Calculated properties

| Formula | Space group | Functional | Result |
|---|---|---|---|
| Ca2MgIr2 | C2/c | r2SCAN meta-GGA | Ir-projected spin moment magnitude from a calculation with spin-orbit coupling 0.18 μB; spin contribution to the total magnetic moment with SOC 0.40 μB per formula unit |
| AgHg(SO4)2 | C2/m | r2SCAN meta-GGA | Ag-projected spin moment magnitude from a calculation with spin-orbit coupling 0.44 μB |
| K3PuBr6 | R-3 | r²SCAN+U | Pu-projected spin moment magnitude from a calculation with spin-orbit coupling 4.65 μB; spin contribution to the total magnetic moment with SOC 4.86 μB per formula unit |
| LaFeTeO6 | P-31c | r²SCAN+U | Fe-projected spin moment magnitude from a calculation with spin-orbit coupling 4.02 μB |
| α-PuSi2 | - | r2SCAN meta-GGA | Pu-projected spin moment magnitude from a calculation with spin-orbit coupling 4.73 μB |
| Np(BF4)3 | P63/m | r2SCAN meta-GGA | Np-projected spin moment magnitude from a calculation with spin-orbit coupling 3.44 μB |
| Zr2Fe3Sn | P63/mmc | r2SCAN meta-GGA | Zr-projected spin moment magnitude from a calculation with spin-orbit coupling 0.72 μB; Fe-projected spin moment magnitude from a calculation with spin-orbit coupling 2.48 μB; spin contribution to the total magnetic moment with SOC 4.75 μB per formula unit |
| Na3Ba2UO6 | C2/m | r²SCAN+U | U-projected spin moment magnitude from a calculation with spin-orbit coupling 0.84 μB; spin contribution to the total magnetic moment with SOC 0.95 μB per formula unit |
| FrLiMnSe2 | I-4m2 | r²SCAN+rVV10 | Mn-projected spin moment magnitude from a calculation with spin-orbit coupling 4.21 μB |
| Cu3Mn4ThO12 | Im-3 | r²SCAN+U | Cu-projected spin moment magnitude from a calculation with spin-orbit coupling 0.63 μB; Mn-projected spin moment magnitude from a calculation with spin-orbit coupling 3.12 μB; spin contribution to the total magnetic moment with SOC 11.00 μB per formula unit |
| KCuHgCl5 | C2/c | r²SCAN+U+rVV10 | Cu-projected spin moment magnitude from a calculation with spin-orbit coupling 0.59 μB |
| CaMnSb2 | P4/nmm | r²SCAN+rVV10 | Mn-projected spin moment magnitude from a calculation with spin-orbit coupling 4.08 μB |
| RaMnAm2S5 | I4/mcm | r2SCAN meta-GGA | Mn-projected spin moment magnitude from a calculation with spin-orbit coupling 3.87 μB; Am-projected spin moment magnitude from a calculation with spin-orbit coupling 5.79 μB; spin contribution to the total magnetic moment with SOC 16.69 μB per formula unit |
| V2CrPtN | P4/mmm | r2SCAN meta-GGA | V-projected spin moment magnitude from a calculation with spin-orbit coupling 0.96 μB; Cr-projected spin moment magnitude from a calculation with spin-orbit coupling 2.13 μB |
| UMn2Al10 | Cmcm | r2SCAN meta-GGA | U-projected spin moment magnitude from a calculation with spin-orbit coupling 2.20 μB; Mn-projected spin moment magnitude from a calculation with spin-orbit coupling 2.46 μB |
| Sn2VBr6 | P21/c | r²SCAN+U+rVV10 | V-projected spin moment magnitude from a calculation with spin-orbit coupling 2.56 μB; spin contribution to the total magnetic moment with SOC 3.00 μB per formula unit |